monoclinic Cd2Ge3O8 (space group C2/m, No. 12) / DFT (PBEsol) / compression modulus 155 GPa
rhombohedral InGaSTe (space group R3m, No. 160) / r²SCAN+D3(BJ) / atomic volume 28.5 A^3/atom
rhombohedral InCuS (space group R-3m, No. 166) / DFT (PBEsol) / formation enthalpy -0.02 eV atom⁻¹
orthorhombic Ga2AlN2P (space group Imm2, No. 44), ε_biax = -0.5% in the (010) plane / PET-MAD-S 1.6 (machine-learned potential) / atomic volume 13.6 A^3/atom
L12 YPd3 (space group Pm-3m, No. 221) / PET-OMAD-S (machine-learned potential) / v_L (polycrystal) 4.579 km s⁻¹ / aggregate shear-wave velocity V_S 2.375 km s⁻¹ / θ_D from elastic constants 309.8 K [experimental value: Debye temperature = 312 K (polycrystal, calorimetric, low-temperature specific heat)]
monoclinic TiV6Mn2 (space group C2/m, No. 12) / DFT (PBEsol) / frequency of the lowest Γ-point optical mode (negative values denote imaginary frequencies) 100.8 1/cm
tetragonal Mn4AuAl5 (space group P4/mmm, No. 123) / PET-OMat-S (machine-learned potential) / G_Hill 70.04 GPa / VRH Young's modulus 179.8 GPa / single-crystal elastic constant C11 284.4 GPa / single-crystal elastic constant C12 80.52 GPa / single-crystal elastic constant C13 96.98 GPa / single-crystal elastic constant C33 163.6 GPa
In2Ga2P3As (space group P3m1) / DFT (PBEsol) / calculated bandgap energy 0.17 eV
Hf2N2Se (space group P63/mmc) / MS0 / reciprocal of the direction-averaged inverse hole effective mass 0.403 m_0
Ba3Sr3Pb2SbGe3 (space group C2) / GAM / formation enthalpy -0.26 eV atom⁻¹
tetragonal GeI4 (germanium(IV) iodide) (space group I-42m, No. 121), at a pressure of 6 GPa / M11 / calculated E_g^dir 6.287 eV
rhombohedral Ti2CoVSi2 (space group R3m, No. 160) / SevenNet-0 (machine-learned potential) / atomic volume 14.2 A^3/atom